Computed values

crystal	case	method	remark	result
T-phase (P42/nmc) ZrO2 (110) film with 4 layers of metal ions and vacuum on both sides	clean slab with symmetry constraints, indexed to a 3.6 × 3.6 × 5.2 Å bulk cell	HSE06 on r2SCAN+rVV10 geometries	not checked against measurements; keeps its phase only while its symmetry is held	surface energy (mean of both faces) 2.00 J/m2; energy relative to the bulk monoclinic (P21/c) phase 923.2 meV per cation; magnitude of the difference between its faces' vacuum levels 0.00 eV
freestanding polar orthorhombic (Pmn2_1) HfO2 (110) slab with 3 cation layers	orientation given in the axes of a 3.4 × 5.1 × 3.8 Å cell, both faces clean	one-shot HSE06 on r2SCAN+rVV10 orbitals and geometries	not checked against measurements	surface energy (mean of both faces) 1.29 J/m2; energy relative to the bulk monoclinic (P21/c) phase 764.8 meV per cation; energy of the crystal that it was cut from relative to the bulk monoclinic (P21/c) phase 136.2 meV per cation
a free-standing (101) film of 10 cation layers cut from tetragonal (P42/nmc) Hf0.5Zr0.5O2	indexed on a 3.6 × 3.6 × 5.2 Å cell, Hf and Zr in alternate planes, bare	r2SCAN on r2SCAN+rVV10 geometries	not checked against measurements	surface energy (mean of both faces) 1.27 J/m2; energy relative to the bulk monoclinic (P21/c) phase 293.6 meV per cation; energy of the crystal that it was cut from relative to the bulk monoclinic (P21/c) phase 114.1 meV per cation; magnitude of the difference between its faces' vacuum levels 0.02 eV